First-principles data

When NaO6Pb2Sc (space group R3) is calculated with HSE06 hybrid DFT, the calculated electronic band gap is 2.01 eV.
We ran HSE06 hybrid DFT on LuPoRh (space group F-43m) and found that its calculated electronic band gap is 0.00 eV.